First-principles data

r²SCAN+U gives triclinic V3O2F6 in P-1 an other spins edge below the valence band top of 2.42 eV and an other spins edge above the conduction band bottom of 1.07 eV.

r2SCAN gives CsNaAgF6 in C2 an other spins edge below the valence band top of 0.98 eV and an other spins edge above the conduction band bottom of 0.30 eV.